crystal & symmetry & functional & volume [Å³/atom] \\
\hline
Ti2TaRe3 & P3m1 & r²SCAN+D3(BJ)+SOC & 15.2 \\